Relaxed structures from a DFT study of a neutral Si atom on Ga's site in clean GaSb(110)

They can include metastable forms and reference structures, such as a clean host or a free molecule. Learned potentials proposed many of the starting structures, and made any amorphous part.

A slab (Ga53H12Sb54Si, net moment 1 μB), relaxed in r2SCAN+rVV10 with the first 24 atoms held:
120
Lattice="12.9505 0 0 0 12.2098 0 0 0 32.5" pbc="T T F"
H 2.158 3.586 6
H 6.475 3.586 6
H 10.792 3.586 6
H 2.158 9.691 6
H 6.475 9.691 6
H 10.792 9.691 6
H 0 0.906 6.122
H 4.317 0.906 6.122
H 8.634 0.906 6.122
H 0 7.011 6.122
H 4.317 7.011 6.122
H 8.634 7.011 6.122
Ga 0 0 7.404
Ga 4.317 0 7.404
Ga 8.634 0 7.404
Sb 2.158 4.579 7.404
Sb 6.475 4.579 7.404
Sb 10.792 4.579 7.404
Ga 0 6.105 7.404
Ga 4.317 6.105 7.404
Ga 8.634 6.105 7.404
Sb 2.158 10.684 7.404
Sb 6.475 10.684 7.404
Sb 10.792 10.684 7.404
Ga 2.158 2.965 9.507
Ga 6.475 2.964 9.507
Ga 10.792 2.965 9.507
Ga 2.158 9.07 9.507
Ga 6.476 9.07 9.507
Ga 10.792 9.07 9.507
Sb 0 1.44 9.584
Sb 4.317 1.44 9.584
Sb 8.634 1.44 9.584
Sb 0 7.546 9.584
Sb 4.317 7.546 9.582
Sb 8.634 7.546 9.584
Sb 2.158 4.485 11.68
Sb 6.475 4.485 11.68
Sb 10.792 4.484 11.682
Ga 0 6.01 11.723
Ga 4.317 6.01 11.719
Ga 8.634 6.01 11.723
Sb 2.158 10.589 11.682
Sb 6.476 10.589 11.682
Sb 10.792 10.589 11.683
Ga -0.001 12.115 11.724
Ga 4.317 12.115 11.724
Ga 8.634 12.115 11.724
Ga 2.157 2.962 13.847
Ga 6.476 2.962 13.847
Ga 2.158 9.065 13.849
Ga 6.476 9.065 13.849
Ga 10.792 9.066 13.85
Sb -0.001 1.436 13.87
Sb 4.317 1.436 13.869
Sb 8.634 1.436 13.87
Ga 10.792 2.963 13.85
Sb -0.001 7.538 13.869
Sb 4.317 7.54 13.863
Sb 8.634 7.538 13.869
Sb 2.157 4.482 16.016
Sb 6.477 4.482 16.016
Sb 10.792 4.478 16.023
Ga 4.317 6.007 16.009
Ga 8.635 6.008 16.02
Ga 12.949 6.008 16.02
Sb 2.157 10.589 16.015
Sb 6.476 10.589 16.015
Sb 10.792 10.588 16.017
Ga -0.001 12.114 16.019
Ga 4.317 12.113 16.017
Ga 8.635 12.114 16.019
Sb 0 1.426 18.175
Sb 4.317 1.432 18.169
Sb 8.633 1.426 18.175
Ga 2.156 2.955 18.181
Ga 6.478 2.955 18.181
Ga 10.792 2.956 18.194
Sb 4.317 7.546 18.15
Sb 8.635 7.545 18.166
Sb 12.948 7.545 18.166
Ga 2.158 9.071 18.185
Ga 6.475 9.071 18.185
Ga 10.792 9.075 18.192
Sb 2.152 4.474 20.35
Sb 6.482 4.474 20.349
Ga 4.317 5.984 20.272
Ga 8.637 6.012 20.311
Ga 12.948 6.012 20.311
Ga 0.009 12.112 20.331
Ga 4.317 12.119 20.324
Ga 8.625 12.112 20.332
Sb 10.792 4.473 20.365
Sb 2.167 10.572 20.369
Sb 6.467 10.572 20.369
Sb 10.792 10.585 20.371
Sb 4.317 7.52 22.428
Sb 0.011 1.462 22.486
Sb 4.317 1.472 22.477
Sb 8.623 1.462 22.487
Sb -0.001 7.565 22.467
Sb 8.635 7.565 22.467
Ga 2.165 3.024 22.578
Ga 6.469 3.024 22.578
Ga 10.792 2.986 22.578
Ga 2.169 9.09 22.59
Ga 6.465 9.09 22.59
Ga 10.792 9.107 22.589
Ga 0.015 5.578 24.17
Ga 8.62 5.578 24.17
Ga 0.002 11.659 24.159
Ga 4.317 11.671 24.155
Ga 8.632 11.659 24.159
Si 4.318 5.874 24.397
Sb 10.793 4.275 24.918
Sb 2.257 4.369 24.883
Sb 6.378 4.369 24.883
Sb 2.166 10.376 24.928
Sb 6.468 10.376 24.928
Sb 10.792 10.382 24.936

A slab (Ga53H12Sb54Si, net moment 1 μB), relaxed in r2SCAN+rVV10 with the first 24 atoms held:
120
Lattice="12.9505 0 0 0 12.2098 0 0 0 32.5" pbc="T T F"
H 2.158 3.586 6
H 6.475 3.586 6
H 10.792 3.586 6
H 2.158 9.691 6
H 6.475 9.691 6
H 10.792 9.691 6
H 0 0.906 6.122
H 4.317 0.906 6.122
H 8.634 0.906 6.122
H 0 7.011 6.122
H 4.317 7.011 6.122
H 8.634 7.011 6.122
Ga 0 0 7.404
Ga 4.317 0 7.404
Ga 8.634 0 7.404
Sb 2.158 4.579 7.404
Sb 6.475 4.579 7.404
Sb 10.792 4.579 7.404
Ga 0 6.105 7.404
Ga 4.317 6.105 7.404
Ga 8.634 6.105 7.404
Sb 2.158 10.684 7.404
Sb 6.475 10.684 7.404
Sb 10.792 10.684 7.404
Ga 2.158 2.966 9.509
Ga 6.475 2.965 9.508
Ga 10.792 2.965 9.508
Ga 2.158 9.07 9.508
Ga 6.475 9.07 9.508
Ga 10.792 9.07 9.508
Sb 0 1.441 9.582
Sb 4.317 1.441 9.582
Sb 8.634 1.44 9.584
Sb 0 7.545 9.583
Sb 4.317 7.545 9.583
Sb 8.634 7.546 9.582
Sb 2.158 4.486 11.685
Sb 6.476 4.485 11.683
Sb 10.791 4.484 11.684
Ga -0.001 6.01 11.722
Ga 4.317 6.01 11.722
Ga 8.634 6.01 11.72
Sb 2.158 10.589 11.684
Sb 6.475 10.589 11.684
Sb 10.792 10.59 11.683
Ga 0 12.115 11.72
Ga 4.317 12.115 11.72
Ga 8.634 12.115 11.723
Sb -0.001 1.438 13.863
Sb 4.318 1.438 13.862
Sb 8.633 1.433 13.869
Ga 2.158 2.963 13.854
Ga 6.477 2.964 13.852
Ga 10.79 2.963 13.853
Sb 0 7.539 13.867
Sb 4.317 7.539 13.868
Sb 8.634 7.539 13.865
Ga 2.158 9.065 13.852
Ga 6.476 9.065 13.852
Ga 10.792 9.065 13.85
Sb 2.158 4.488 16.025
Sb 6.478 4.486 16.021
Sb 10.789 4.485 16.023
Ga 4.32 6.01 16.018
Ga 8.634 6.017 16.019
Ga 12.947 6.011 16.016
Sb 2.159 10.589 16.019
Sb 6.474 10.585 16.021
Sb 10.793 10.586 16.019
Ga 4.319 12.112 16.002
Ga 8.633 12.112 16.017
Ga 12.949 12.111 16.002
Sb 4.326 1.432 18.15
Sb 8.634 1.433 18.166
Sb 12.941 1.431 18.15
Ga 2.158 2.934 18.173
Ga 6.48 2.965 18.192
Ga 10.787 2.965 18.195
Sb 0.005 7.54 18.163
Sb 4.311 7.538 18.167
Sb 8.634 7.557 18.16
Ga 2.158 9.068 18.188
Ga 6.47 9.074 18.199
Ga 10.798 9.076 18.196
Ga 4.336 6.014 20.33
Ga 8.634 6.032 20.311
Ga 12.93 6.021 20.33
Ga 0.009 12.098 20.287
Ga 4.309 12.097 20.285
Ga 8.634 12.117 20.319
Sb 2.155 4.468 20.353
Sb 6.487 4.482 20.365
Sb 10.782 4.484 20.368
Sb 2.159 10.561 20.375
Sb 6.476 10.578 20.381
Sb 10.792 10.579 20.38
Sb 0.01 1.46 22.439
Sb 4.308 1.452 22.44
Sb 8.637 1.463 22.469
Si 2.16 2.963 22.487
Sb 8.635 7.547 22.483
Sb 0 7.552 22.485
Sb 4.318 7.555 22.484
Ga 6.479 3.045 22.6
Ga 10.791 3.056 22.61
Ga 2.158 9.101 22.613
Ga 6.481 9.099 22.605
Ga 10.789 9.098 22.601
Ga 4.359 5.479 24.063
Ga 8.634 5.51 24.118
Ga 12.909 5.47 24.051
Ga 0.036 11.626 24.104
Ga 4.29 11.618 24.101
Ga 8.635 11.637 24.107
Sb 2.157 4.175 24.766
Sb 6.468 10.408 24.929
Sb 10.807 10.412 24.922
Sb 6.484 4.265 24.965
Sb 10.784 4.271 24.974
Sb 2.161 10.371 24.965

A slab (Ga53H12Sb54Si, net moment 1 μB), relaxed in r2SCAN+rVV10 with the first 24 atoms held:
120
Lattice="12.9505 0 0 0 12.2098 0 0 0 32.5" pbc="T T F"
H 2.158 3.586 6
H 6.475 3.586 6
H 10.792 3.586 6
H 2.158 9.691 6
H 6.475 9.691 6
H 10.792 9.691 6
H 0 0.906 6.122
H 4.317 0.906 6.122
H 8.634 0.906 6.122
H 0 7.011 6.122
H 4.317 7.011 6.122
H 8.634 7.011 6.122
Ga 0 0 7.404
Ga 4.317 0 7.404
Ga 8.634 0 7.404
Sb 2.158 4.579 7.404
Sb 6.475 4.579 7.404
Sb 10.792 4.579 7.404
Ga 0 6.105 7.404
Ga 4.317 6.105 7.404
Ga 8.634 6.105 7.404
Sb 2.158 10.684 7.404
Sb 6.475 10.684 7.404
Sb 10.792 10.684 7.404
Ga 2.159 2.966 9.508
Ga 6.476 2.965 9.507
Ga 10.791 2.965 9.507
Ga 2.159 9.069 9.508
Ga 6.475 9.07 9.508
Ga 10.792 9.07 9.508
Sb 0 1.442 9.579
Sb 4.317 1.441 9.583
Sb 8.634 1.44 9.584
Sb 0 7.545 9.585
Sb 4.317 7.545 9.585
Sb 8.633 7.545 9.584
Sb 2.159 4.485 11.684
Sb 6.476 4.482 11.683
Sb 10.791 4.484 11.682
Ga -0.001 6.01 11.727
Ga 4.318 6.01 11.725
Ga 8.633 6.01 11.723
Sb 2.158 10.589 11.683
Sb 6.475 10.591 11.683
Sb 10.793 10.589 11.684
Ga 0 12.115 11.714
Ga 4.316 12.116 11.721
Ga 8.634 12.115 11.724
Ga 2.158 2.96 13.85
Ga 10.79 2.961 13.849
Sb -0.001 1.435 13.856
Sb 4.317 1.435 13.867
Sb 8.634 1.429 13.874
Ga 6.478 2.96 13.851
Sb 0 7.54 13.874
Sb 4.318 7.541 13.87
Sb 8.632 7.541 13.868
Ga 2.159 9.066 13.852
Ga 6.476 9.069 13.851
Ga 10.791 9.066 13.853
Sb 2.16 4.491 16.016
Sb 6.479 4.487 16.017
Sb 10.788 4.489 16.014
Ga 4.321 6.012 16.021
Ga 8.633 6.02 16.023
Ga 12.947 6.012 16.027
Sb 2.157 10.582 16.024
Sb 6.474 10.581 16.026
Sb 10.795 10.578 16.026
Ga 4.316 12.106 16.009
Ga 8.636 12.107 16.026
Ga 12.948 12.11 15.997
Sb 12.94 1.434 18.137
Sb 4.323 1.433 18.154
Sb 8.638 1.436 18.17
Ga 2.153 2.936 18.159
Ga 6.481 2.96 18.18
Ga 10.792 2.972 18.181
Sb 0.006 7.536 18.185
Sb 4.311 7.529 18.182
Sb 8.634 7.55 18.177
Ga 2.161 9.067 18.203
Ga 6.47 9.071 18.208
Ga 10.796 9.076 18.217
Sb 2.15 4.466 20.342
Ga 4.336 6.007 20.347
Ga 8.633 6.028 20.332
Ga 0.01 12.131 20.29
Ga 4.306 12.103 20.291
Ga 8.639 12.127 20.327
Sb 6.486 4.473 20.353
Sb 10.786 4.484 20.36
Ga 12.928 6.035 20.364
Sb 2.15 10.579 20.376
Sb 6.479 10.588 20.382
Sb 10.801 10.599 20.386
Sb 0.014 1.386 22.49
Sb 4.294 1.452 22.458
Sb 8.647 1.457 22.492
Si 2.123 2.92 22.454
Sb 4.294 7.592 22.476
Sb 8.656 7.59 22.48
Sb 12.947 7.627 22.5
Ga 6.479 3.013 22.578
Ga 10.835 2.999 22.565
Ga 6.477 9.101 22.601
Ga 2.152 9.186 22.656
Ga 10.792 9.193 22.657
Ga 4.356 5.532 24.069
Ga 8.64 5.574 24.144
Ga 12.907 5.554 24.084
Ga 4.246 11.662 24.207
Ga 8.663 11.668 24.2
Sb 2.152 4.178 24.719
Ga 0.031 12.07 24.707
Sb 6.483 4.278 24.931
Sb 10.791 4.268 24.921
Sb 6.458 10.431 24.91
Sb 2.114 10.412 24.999
Sb 10.841 10.466 24.971

A slab (Ga53H12Sb54Si, net moment 1 μB), relaxed in r2SCAN+rVV10 with the first 24 atoms held:
120
Lattice="12.9505 0 0 0 12.2098 0 0 0 32.5" pbc="T T F"
H 2.158 3.586 6
H 6.475 3.586 6
H 10.792 3.586 6
H 2.158 9.691 6
H 6.475 9.691 6
H 10.792 9.691 6
H 0 0.906 6.122
H 4.317 0.906 6.122
H 8.634 0.906 6.122
H 0 7.011 6.122
H 4.317 7.011 6.122
H 8.634 7.011 6.122
Ga 0 0 7.404
Ga 4.317 0 7.404
Ga 8.634 0 7.404
Sb 2.158 4.579 7.404
Sb 6.475 4.579 7.404
Sb 10.792 4.579 7.404
Ga 0 6.105 7.404
Ga 4.317 6.105 7.404
Ga 8.634 6.105 7.404
Sb 2.158 10.684 7.404
Sb 6.475 10.684 7.404
Sb 10.792 10.684 7.404
Ga 2.158 2.966 9.508
Ga 6.476 2.966 9.508
Ga 10.792 2.965 9.508
Ga 2.158 9.07 9.507
Ga 6.476 9.07 9.507
Ga 10.792 9.069 9.507
Sb 0 1.44 9.584
Sb 4.317 1.441 9.584
Sb 8.634 1.44 9.584
Sb 0 7.544 9.584
Sb 4.317 7.546 9.581
Sb 8.634 7.544 9.584
Sb 2.157 4.486 11.683
Sb 6.476 4.486 11.683
Sb 10.792 4.482 11.686
Ga 4.317 6.01 11.719
Ga 8.636 6.011 11.725
Ga 12.948 6.011 11.725
Sb 2.158 10.589 11.682
Sb 6.476 10.589 11.682
Sb 10.792 10.589 11.682
Ga -0.001 12.115 11.723
Ga 4.317 12.114 11.723
Ga 8.635 12.115 11.723
Ga 2.157 2.956 13.846
Ga 6.477 2.956 13.846
Ga 2.156 9.067 13.849
Ga 6.478 9.067 13.849
Sb 0 1.43 13.871
Sb 4.317 1.432 13.871
Sb 8.633 1.43 13.871
Ga 10.792 2.959 13.855
Sb 4.317 7.544 13.863
Sb 8.637 7.544 13.87
Sb 12.947 7.544 13.87
Ga 10.792 9.079 13.859
Sb 2.151 4.479 16.013
Sb 6.482 4.479 16.013
Sb 10.792 4.479 16.024
Ga 4.317 5.986 15.99
Ga 8.637 6.011 16.017
Ga 12.947 6.011 16.017
Sb 2.163 10.58 16.023
Sb 6.47 10.58 16.023
Sb 10.792 10.605 16.028
Ga 0.01 12.124 16.034
Ga 4.317 12.112 16.022
Ga 8.623 12.124 16.034
Sb 4.317 7.523 18.146
Sb 0.01 1.447 18.188
Sb 4.317 1.43 18.176
Sb 8.624 1.447 18.188
Ga 2.177 2.977 18.195
Ga 6.456 2.977 18.195
Ga 10.792 2.966 18.202
Sb 8.639 7.541 18.165
Sb 12.945 7.541 18.165
Ga 2.149 9.069 18.203
Ga 6.485 9.069 18.202
Ga 10.792 9.077 18.191
Si 4.317 6.046 20.311
Ga 8.64 6.034 20.328
Ga 12.944 6.034 20.328
Ga 4.317 12.13 20.342
Ga 8.635 12.109 20.329
Ga 12.949 12.109 20.329
Sb 2.194 4.505 20.385
Sb 6.44 4.505 20.385
Sb 10.792 4.464 20.382
Sb 2.165 10.58 20.368
Sb 6.468 10.58 20.368
Sb 10.792 10.572 20.369
Sb 0.028 1.476 22.461
Sb 4.317 1.482 22.496
Sb 8.605 1.476 22.461
Sb 4.317 7.459 22.502
Sb 8.635 7.543 22.5
Sb 12.949 7.543 22.5
Ga 10.792 2.975 22.606
Ga 2.179 9.055 22.553
Ga 6.455 9.055 22.553
Ga 10.792 9.092 22.594
Ga 2.183 3.057 22.667
Ga 6.45 3.057 22.667
Ga 4.317 11.647 24.139
Ga 0.014 11.655 24.121
Ga 8.62 11.655 24.121
Ga 0.011 5.538 24.206
Ga 8.622 5.538 24.206
Ga 4.317 5.787 24.551
Sb 10.792 4.26 24.942
Sb 2.167 10.343 24.892
Sb 6.467 10.343 24.891
Sb 10.792 10.404 24.918
Sb 2.169 4.296 24.998
Sb 6.465 4.296 24.998

A slab (Ga53H12Sb54Si, net moment 1 μB), relaxed in r2SCAN+rVV10 with the first 24 atoms held:
120
Lattice="12.9505 0 0 0 12.2098 0 0 0 32.5" pbc="T T F"
H 2.158 3.586 6
H 6.475 3.586 6
H 10.792 3.586 6
H 2.158 9.691 6
H 6.475 9.691 6
H 10.792 9.691 6
H 0 0.906 6.122
H 4.317 0.906 6.122
H 8.634 0.906 6.122
H 0 7.011 6.122
H 4.317 7.011 6.122
H 8.634 7.011 6.122
Ga 0 0 7.404
Ga 4.317 0 7.404
Ga 8.634 0 7.404
Sb 2.158 4.579 7.404
Sb 6.475 4.579 7.404
Sb 10.792 4.579 7.404
Ga 0 6.105 7.404
Ga 4.317 6.105 7.404
Ga 8.634 6.105 7.404
Sb 2.158 10.684 7.404
Sb 6.475 10.684 7.404
Sb 10.792 10.684 7.404
Ga 2.158 2.966 9.508
Ga 6.476 2.966 9.508
Ga 10.792 2.965 9.508
Ga 2.158 9.07 9.507
Ga 6.476 9.07 9.507
Ga 10.792 9.07 9.507
Sb 0 1.44 9.584
Sb 4.317 1.441 9.585
Sb 8.634 1.44 9.584
Sb 0 7.545 9.583
Sb 4.317 7.546 9.581
Sb 8.634 7.545 9.583
Sb 2.158 4.486 11.684
Sb 6.476 4.486 11.684
Sb 10.792 4.483 11.684
Ga 4.317 6.01 11.719
Ga 8.636 6.011 11.724
Ga 12.948 6.011 11.724
Sb 2.158 10.589 11.682
Sb 6.476 10.589 11.682
Sb 10.792 10.589 11.683
Ga -0.001 12.115 11.724
Ga 4.317 12.114 11.724
Ga 8.634 12.115 11.724
Ga 2.157 2.956 13.848
Ga 6.477 2.956 13.848
Ga 2.156 9.066 13.849
Ga 6.477 9.066 13.849
Sb 0 1.431 13.872
Sb 4.317 1.432 13.871
Sb 8.634 1.432 13.872
Ga 10.792 2.96 13.853
Sb 4.317 7.542 13.864
Sb 8.637 7.543 13.869
Sb 12.947 7.543 13.869
Ga 10.792 9.079 13.859
Sb 2.152 4.479 16.017
Sb 6.481 4.479 16.017
Sb 10.792 4.478 16.024
Ga 4.317 5.988 15.993
Ga 8.637 6.01 16.015
Ga 12.947 6.01 16.015
Sb 2.162 10.582 16.021
Sb 6.472 10.582 16.021
Sb 10.792 10.605 16.028
Ga 0.009 12.125 16.034
Ga 4.317 12.112 16.022
Ga 8.624 12.125 16.034
Sb 4.317 7.532 18.143
Sb 0.009 1.445 18.191
Sb 4.317 1.427 18.178
Sb 8.624 1.445 18.191
Ga 2.177 2.973 18.198
Ga 6.457 2.973 18.199
Ga 10.792 2.962 18.201
Sb 8.638 7.542 18.16
Sb 12.946 7.542 18.16
Ga 2.148 9.071 18.197
Ga 6.485 9.071 18.197
Ga 10.792 9.075 18.188
Si 4.317 6.036 20.31
Ga 8.639 6.027 20.318
Ga 12.946 6.027 20.318
Ga 4.317 12.128 20.346
Ga 8.636 12.107 20.332
Ga 12.949 12.107 20.332
Sb 2.192 4.496 20.395
Sb 6.441 4.496 20.395
Sb 10.792 4.461 20.381
Sb 2.164 10.578 20.367
Sb 6.469 10.578 20.367
Sb 10.792 10.571 20.368
Sb 0.02 1.458 22.474
Sb 4.317 1.477 22.502
Sb 8.613 1.459 22.474
Sb 4.317 7.476 22.485
Sb 8.64 7.538 22.486
Sb 12.944 7.539 22.486
Ga 10.792 2.976 22.606
Ga 2.164 9.058 22.554
Ga 6.469 9.058 22.554
Ga 10.792 9.092 22.594
Ga 2.173 3.043 22.665
Ga 6.46 3.043 22.665
Ga 0.007 11.631 24.125
Ga 4.316 11.635 24.136
Ga 8.627 11.632 24.125
Ga 0.004 5.544 24.195
Ga 8.63 5.544 24.195
Ga 4.317 5.654 24.365
Sb 10.792 4.262 24.94
Sb 2.167 10.331 24.897
Sb 6.466 10.332 24.896
Sb 10.792 10.376 24.932
Sb 2.159 4.3 24.995
Sb 6.474 4.299 24.995

A slab (Ga53H12Sb54Si, net moment 1 μB), relaxed in r2SCAN+rVV10 with the first 24 atoms held:
120
Lattice="12.9505 0 0 0 12.2098 0 0 0 32.5" pbc="T T F"
H 2.158 3.586 6
H 6.475 3.586 6
H 10.792 3.586 6
H 2.158 9.691 6
H 6.475 9.691 6
H 10.792 9.691 6
H 0 0.906 6.122
H 4.317 0.906 6.122
H 8.634 0.906 6.122
H 0 7.011 6.122
H 4.317 7.011 6.122
H 8.634 7.011 6.122
Ga 0 0 7.404
Ga 4.317 0 7.404
Ga 8.634 0 7.404
Sb 2.158 4.579 7.404
Sb 6.475 4.579 7.404
Sb 10.792 4.579 7.404
Ga 0 6.105 7.404
Ga 4.317 6.105 7.404
Ga 8.634 6.105 7.404
Sb 2.158 10.684 7.404
Sb 6.475 10.684 7.404
Sb 10.792 10.684 7.404
Ga 2.158 2.967 9.514
Ga 6.478 2.966 9.508
Ga 10.789 2.966 9.508
Ga 2.158 9.069 9.507
Ga 6.475 9.07 9.508
Ga 10.793 9.07 9.508
Sb -0.001 1.443 9.581
Sb 4.318 1.443 9.581
Sb 8.634 1.437 9.584
Sb 0.001 7.545 9.583
Sb 4.316 7.545 9.583
Sb 8.634 7.547 9.581
Sb 2.158 4.489 11.696
Sb 6.48 4.49 11.681
Sb 10.788 4.49 11.681
Ga 4.32 6.011 11.723
Ga 8.634 6.025 11.728
Ga 12.947 6.011 11.723
Sb 2.158 10.586 11.683
Sb 6.472 10.584 11.686
Sb 10.795 10.584 11.686
Ga 0 12.111 11.713
Ga 4.317 12.111 11.713
Ga 8.634 12.108 11.722
Ga 2.158 2.935 13.849
Ga 6.482 2.965 13.845
Ga 10.786 2.965 13.845
Sb 4.326 1.434 13.855
Sb 8.634 1.432 13.862
Sb 12.942 1.434 13.855
Sb 0.007 7.529 13.874
Sb 4.31 7.529 13.874
Sb 8.634 7.559 13.873
Ga 2.158 9.064 13.852
Ga 6.463 9.076 13.868
Ga 10.804 9.076 13.868
Sb 2.158 4.474 16.033
Sb 6.487 4.484 16.012
Sb 10.78 4.484 16.012
Ga 4.339 6.012 16.036
Ga 8.634 6.028 16.016
Ga 12.928 6.012 16.036
Sb 2.158 10.576 16.025
Sb 6.467 10.605 16.035
Sb 10.8 10.605 16.035
Ga 0.022 12.123 16.002
Ga 4.295 12.123 16.002
Ga 8.634 12.121 16.015
Sb 8.634 1.431 18.162
Sb 0.022 1.456 18.165
Sb 4.294 1.456 18.165
Si 2.158 2.969 18.175
Ga 6.486 2.993 18.196
Ga 10.782 2.993 18.196
Sb 4.321 7.546 18.166
Sb 8.634 7.543 18.165
Sb 12.946 7.546 18.166
Ga 2.158 9.064 18.207
Ga 6.48 9.073 18.201
Ga 10.787 9.073 18.201
Sb 2.158 4.434 20.343
Ga 4.337 5.986 20.293
Ga 8.634 6.004 20.315
Ga 12.93 5.986 20.293
Ga 0.018 12.098 20.331
Ga 4.299 12.098 20.331
Ga 8.634 12.11 20.319
Sb 6.487 4.453 20.389
Sb 10.78 4.453 20.389
Sb 2.158 10.551 20.39
Sb 6.472 10.58 20.367
Sb 10.795 10.58 20.367
Sb 4.331 1.404 22.485
Sb 8.634 1.414 22.485
Sb 12.936 1.404 22.485
Sb 0.005 7.522 22.451
Sb 4.312 7.522 22.451
Sb 8.634 7.541 22.462
Ga 2.158 2.91 22.581
Ga 6.48 2.965 22.615
Ga 10.787 2.965 22.615
Ga 2.158 9.074 22.618
Ga 6.469 9.087 22.588
Ga 10.799 9.087 22.588
Ga 4.328 5.477 24.085
Ga 8.634 5.485 24.089
Ga 12.939 5.477 24.085
Ga 0 11.559 24.108
Ga 4.317 11.559 24.108
Ga 8.634 11.565 24.107
Sb 2.158 4.235 24.881
Sb 6.479 4.252 24.945
Sb 10.789 4.252 24.945
Sb 6.475 10.331 24.939
Sb 10.793 10.332 24.939
Sb 2.158 10.34 24.955

A slab (Ga53H12Sb54Si, net moment 1 μB), relaxed in r2SCAN+rVV10 with the first 24 atoms held:
120
Lattice="12.9505 0 0 0 12.2098 0 0 0 32.5" pbc="T T F"
H 2.158 3.586 6
H 6.475 3.586 6
H 10.792 3.586 6
H 2.158 9.691 6
H 6.475 9.691 6
H 10.792 9.691 6
H 0 0.906 6.122
H 4.317 0.906 6.122
H 8.634 0.906 6.122
H 0 7.011 6.122
H 4.317 7.011 6.122
H 8.634 7.011 6.122
Ga 0 0 7.404
Ga 4.317 0 7.404
Ga 8.634 0 7.404
Sb 2.158 4.579 7.404
Sb 6.475 4.579 7.404
Sb 10.792 4.579 7.404
Ga 0 6.105 7.404
Ga 4.317 6.105 7.404
Ga 8.634 6.105 7.404
Sb 2.158 10.684 7.404
Sb 6.475 10.684 7.404
Sb 10.792 10.684 7.404
Ga 2.158 2.951 9.504
Ga 6.481 2.969 9.509
Ga 10.786 2.969 9.509
Ga 2.158 9.066 9.506
Ga 6.47 9.074 9.516
Ga 10.798 9.074 9.516
Sb 4.322 1.442 9.583
Sb 8.634 1.437 9.586
Sb 12.945 1.442 9.583
Sb 0.005 7.535 9.588
Sb 4.312 7.535 9.588
Sb 8.634 7.549 9.584
Sb 2.158 4.48 11.695
Sb 6.483 4.485 11.685
Sb 10.784 4.485 11.685
Ga 4.334 6.016 11.742
Ga 8.634 6.026 11.729
Ga 12.934 6.015 11.742
Sb 2.158 10.577 11.689
Sb 6.471 10.597 11.697
Sb 10.797 10.597 11.697
Ga 0.016 12.118 11.72
Ga 4.301 12.118 11.72
Ga 8.634 12.12 11.732
Sb 0.014 1.436 13.887
Sb 4.303 1.435 13.887
Sb 8.634 1.432 13.881
Si 2.158 2.963 13.861
Ga 6.48 2.988 13.868
Ga 10.787 2.988 13.868
Sb 4.32 7.543 13.88
Sb 8.634 7.542 13.881
Sb 12.947 7.543 13.88
Ga 2.158 9.065 13.868
Ga 6.479 9.075 13.867
Ga 10.788 9.075 13.867
Sb 2.158 4.461 16.03
Ga 4.332 6.003 16.022
Ga 8.634 6.018 16.04
Ga 12.935 6.003 16.022
Sb 2.158 10.57 16.043
Sb 6.472 10.595 16.03
Sb 10.795 10.595 16.03
Ga 8.634 12.119 16.042
Sb 6.483 4.475 16.051
Sb 10.784 4.475 16.051
Ga 0.016 12.111 16.061
Ga 4.301 12.111 16.06
Sb 4.323 1.424 18.206
Sb 8.634 1.422 18.199
Sb 12.944 1.424 18.206
Ga 2.158 2.934 18.232
Ga 6.481 2.956 18.234
Ga 10.786 2.956 18.234
Sb 0.005 7.519 18.18
Sb 4.312 7.519 18.18
Sb 8.633 7.54 18.185
Ga 2.158 9.05 18.219
Ga 6.468 9.062 18.203
Ga 10.799 9.062 18.203
Ga 4.32 5.996 20.34
Ga 8.634 6.003 20.341
Ga 12.947 5.996 20.34
Sb 2.158 4.467 20.393
Sb 6.477 4.464 20.406
Sb 10.79 4.464 20.407
Sb 2.158 10.56 20.392
Sb 6.475 10.559 20.389
Sb 10.793 10.559 20.389
Ga -0.001 12.095 20.358
Ga 4.318 12.096 20.358
Ga 8.634 12.098 20.353
Sb 0 1.443 22.506
Sb 4.316 1.443 22.506
Sb 8.634 1.447 22.504
Sb -0.001 7.533 22.498
Sb 4.317 7.533 22.498
Sb 8.633 7.534 22.503
Ga 2.158 2.993 22.626
Ga 6.474 2.995 22.636
Ga 10.793 2.995 22.636
Ga 2.158 9.072 22.614
Ga 6.475 9.075 22.614
Ga 10.792 9.075 22.614
Ga -0.001 5.55 24.209
Ga 4.318 5.55 24.209
Ga 8.634 5.549 24.209
Ga 0 11.637 24.186
Ga 4.316 11.637 24.186
Ga 8.633 11.644 24.187
Sb 2.158 4.269 24.966
Sb 6.476 4.271 24.976
Sb 10.792 4.27 24.976
Sb 2.158 10.348 24.958
Sb 6.476 10.352 24.958
Sb 10.79 10.353 24.958
